Computed values

Q: What does r2SCAN give for Ba4Bi3O12Tl [#12]?
A: The Tl 6s projected DOS at the Fermi level (states/eV per Tl atom) is 0.051, the Tl 6p projected DOS at the Fermi level (states/eV per Tl atom) is 0.007, the Ba 5d projected DOS at the Fermi level (states/eV per Ba atom) is 0.004, the Bi 6s projected DOS at the Fermi level (states/eV per Bi atom) is 0.12, the Bi 6p projected DOS at the Fermi level (states/eV per Bi atom) is 0.022 and the O 2p projected DOS at the Fermi level (states/eV per O atom) is 0.085.

Q: What does r2SCAN give for NbMoGaC [P63mc]?
A: The Nb 4d projected DOS at the Fermi level (states/eV per Nb atom) is 0.78, the Mo 4d projected DOS at the Fermi level (states/eV per Mo atom) is 0.93, the Ga 4s projected DOS at the Fermi level (states/eV per Ga atom) is 0.075, the Ga 4p projected DOS at the Fermi level (states/eV per Ga atom) is 0.18 and the C 2p projected DOS at the Fermi level (states/eV per C atom) is 0.11.

Q: What does r2SCAN give for Er5Ge10Rh4 [#127]?
A: The Er 5d projected DOS at the Fermi level (states/eV per Er atom) is 0.40, the Rh 4d projected DOS at the Fermi level (states/eV per Rh atom) is 0.37, the Ge 4s projected DOS at the Fermi level (states/eV per Ge atom) is 0.031 and the Ge 4p projected DOS at the Fermi level (states/eV per Ge atom) is 0.23.

Q: What does r2SCAN give for Ca7Ni4Sn13 [P4/m]?
A: The Ca 3d projected DOS at the Fermi level (states/eV per Ca atom) is 0.30, the Ni 3d projected DOS at the Fermi level (states/eV per Ni atom) is 0.48, the Sn 5s projected DOS at the Fermi level (states/eV per Sn atom) is 0.053 and the Sn 5p projected DOS at the Fermi level (states/eV per Sn atom) is 0.38.

Task: estimate the r2SCAN result for AgPd7Te2 [#139].
Answer: Pd 4d projected DOS at the Fermi level (states/eV per Pd atom) 0.43, Ag 4d projected DOS at the Fermi level (states/eV per Ag atom) 0.11, Te 5s projected DOS at the Fermi level (states/eV per Te atom) 0.038 and Te 5p projected DOS at the Fermi level (states/eV per Te atom) 0.68

Task: estimate the r2SCAN result for MnRhSi [#46].
Answer: Mn 3d projected DOS at the Fermi level (states/eV per Mn atom) 0.28, Rh 4d projected DOS at the Fermi level (states/eV per Rh atom) 0.30 and Si 3p projected DOS at the Fermi level (states/eV per Si atom) 0.17

Task: estimate the r2SCAN result for MoCrP [Pnma].
Answer: Mo 4d projected DOS at the Fermi level (states/eV per Mo atom) 0.99, Cr 3d projected DOS at the Fermi level (states/eV per Cr atom) 0.84 and P 3p projected DOS at the Fermi level (states/eV per P atom) 0.10

Q: What does r2SCAN give for EuHgPb [#186]?
A: The Eu 5d projected DOS at the Fermi level (states/eV per Eu atom) is 0.18, the Eu 4f projected DOS at the Fermi level (states/eV per Eu atom) is 0.080, the Hg 5d projected DOS at the Fermi level (states/eV per Hg atom) is 0.010, the Pb 6s projected DOS at the Fermi level (states/eV per Pb atom) is 0.016 and the Pb 6p projected DOS at the Fermi level (states/eV per Pb atom) is 0.13.

Q: What does r²SCAN+rVV10 give for Sc6SnTe5 [#12]?
A: The Sc 3d projected DOS at the Fermi level (states/eV per Sc atom) is 1.02, the Sn 5s projected DOS at the Fermi level (states/eV per Sn atom) is 0.005, the Sn 5p projected DOS at the Fermi level (states/eV per Sn atom) is 0.081, the Te 5s projected DOS at the Fermi level (states/eV per Te atom) is 0.005 and the Te 5p projected DOS at the Fermi level (states/eV per Te atom) is 0.060.

Task: estimate the r2SCAN result for Ca2GaRu2 [#71].
Answer: Ca 3d projected DOS at the Fermi level (states/eV per Ca atom) 0.17, Ru 4d projected DOS at the Fermi level (states/eV per Ru atom) 0.48, Ga 4s projected DOS at the Fermi level (states/eV per Ga atom) 0.047 and Ga 4p projected DOS at the Fermi level (states/eV per Ga atom) 0.25

Q: What does r2SCAN give for Ni3PtY4 [#25]?
A: The Y 4d projected DOS at the Fermi level (states/eV per Y atom) is 0.83, the Ni 3d projected DOS at the Fermi level (states/eV per Ni atom) is 0.36 and the Pt 5d projected DOS at the Fermi level (states/eV per Pt atom) is 0.14.

Q: What does r2SCAN give for Zr5Ru [P4/mmm]?
A: The Zr 4d projected DOS at the Fermi level (states/eV per Zr atom) is 0.87 and the Ru 4d projected DOS at the Fermi level (states/eV per Ru atom) is 0.41.

Task: estimate the r2SCAN result for GeHf2Ni9 [#123].
Answer: Hf 5d projected DOS at the Fermi level (states/eV per Hf atom) 0.070, Ni 3d projected DOS at the Fermi level (states/eV per Ni atom) 0.12, Ge 4s projected DOS at the Fermi level (states/eV per Ge atom) 0.009 and Ge 4p projected DOS at the Fermi level (states/eV per Ge atom) 0.25

Task: estimate the r2SCAN result for GaLuPd [#62].
Answer: Lu 5d projected DOS at the Fermi level (states/eV per Lu atom) 0.57, Lu 4f projected DOS at the Fermi level (states/eV per Lu atom) 0.003, Pd 4d projected DOS at the Fermi level (states/eV per Pd atom) 0.19, Ga 4s projected DOS at the Fermi level (states/eV per Ga atom) 0.041 and Ga 4p projected DOS at the Fermi level (states/eV per Ga atom) 0.57

Task: estimate the r2SCAN result for Cr3PdPt12 [#123].
Answer: Cr 3d projected DOS at the Fermi level (states/eV per Cr atom) 1.36, Pd 4d projected DOS at the Fermi level (states/eV per Pd atom) 0.92 and Pt 5d projected DOS at the Fermi level (states/eV per Pt atom) 1.17

Q: What does r2SCAN give for Ti8VBi2 [C2/m]?
A: The Ti 3d projected DOS at the Fermi level (states/eV per Ti atom) is 0.71, the V 3d projected DOS at the Fermi level (states/eV per V atom) is 0.42, the Bi 6s projected DOS at the Fermi level (states/eV per Bi atom) is 0.009 and the Bi 6p projected DOS at the Fermi level (states/eV per Bi atom) is 0.076.